r²SCAN gives Hf2GaC (P63/mmc) a formation enthalpy of -0.85 eV/atom.